trigonal VMg$_{2}$Tl$_{3}$F$_{9}$ [P$\bar{3}$m1] by r2SCAN+U shifted to the HSE06 gap => energy at which direct absorption first reaches 1 per micrometre 4.30 eV, calculated onset energy in excess of the band gap E$_{g}$ 1.40 eV, energy at which direct absorption first reaches 10 per micrometre 5.65 eV, absorption coefficient at 589 nm from direct transitions 0.00 per μm, ideal solar cell efficiency for a 0.5 μm thick absorber with direct absorption only 0.6 %
Rb2LaPuTe4 [P2/m] by r2SCAN+rVV10 => net magnetic moment μ 0.62 Bohr magnetons per atom
beta-SrCN2 [R-3m] by r2SCAN meta-GGA => DOS effective mass m$_{d}$* of the conduction band 0.59 m0, 300 K effective density of conduction-band states N$_{C}$ 1.1e+19 per cm³, energy separation to the next conduction band 3.09 eV, hole effective mass m$_{p}$* 1.2 m0, effective hole mass for density of states calculations 2.3 m0, effective DOS N$_{v}$ (T = 300 K) 8.8e+19 per cm³
Sn4SeS5 [C2/m] by r2SCAN+rVV10 => g(E$_{F}$) 0.27 per eV per atom
orthorhombic Cu$_{2}$Rb$_{2}$Cl$_{5}$ [Ima2] by r2SCAN+U+rVV10 => net magnetic moment μ 0.07 Bohr magnetons per atom
orthorhombic CoV$_{5}$ [Cmmm] by r2SCAN meta-GGA => μ$_{0M}$ 0.031 T, spin polarization at E$_{F}$ 20 %
triclinic AuPtCl$_{4}$ [P$\bar{1}$] by HSE06 hybrid DFT => calculated direct band gap 1.49 eV, calculated electronic band gap E$_{g}$ with SOC included 1.33 eV
monoclinic Sr$_{2}$Ba$_{2}$Sb$_{3}$ [C2/m] by r2SCAN+rVV10 => bulk modulus B 29 GPa
orthorhombic Zn$_{4}$Pd$_{4}$Ca$_{3}$ [Immm] by r2SCAN meta-GGA => optical reflectivity R at 450 nm 55 %, optical reflectivity R at 550 nm 66 %, optical reflectivity R at 633 nm 69 %, optical reflectivity R at 650 nm 69 %
rhombohedral CoSiB$_{2}$O$_{6}$ [R$\bar{3}$] by r2SCAN+U => magnetic moment on the cobalt atom 2.66 μB
monoclinic IrY$_{4}$SeS$_{2}$ [P2/m] by r2SCAN meta-GGA => average Bader charge of Y 1.77 e, average Bader charge of Ir -2.41 e, average Bader charge of Se -1.52 e, average Bader charge of S -1.58 e
rhombohedral Pd$_{6}$Ca$_{8}$Sr [R$\bar{3}$] by r2SCAN meta-GGA => cell volume per atom 26.5 Å³/atom
tetragonal Al$_{4}$Au$_{3}$PdBa$_{2}$ [P$\bar{4}$m2] by r2SCAN meta-GGA => cell volume per atom 22.4 Å³/atom
orthorhombic Ga$_{3}$Ni$_{4}$La$_{2}$ [Cmce] by r2SCAN meta-GGA => La 5d partial density of states at the Fermi level per eV per La atom 0.70, La 4f partial density of states at the Fermi level per eV per La atom 0.094, Ni 3d partial density of states at the Fermi level per eV per Ni atom 0.64, Ga 4s partial density of states at the Fermi level per eV per Ga atom 0.049, Ga 4p partial density of states at the Fermi level per eV per Ga atom 0.51
tetragonal SrSeO$_{4}$ [I4$_{1}$/amd] by r2SCAN meta-GGA => m$_{h}$ (∥ ab) 4.0 m0, hole effective mass along the c axis 6.9 m0
rhombohedral PuIn$_{2}$KI$_{6}$ [R3] by HSE06 hybrid DFT => calculated E$_{gap}$ 1.96 eV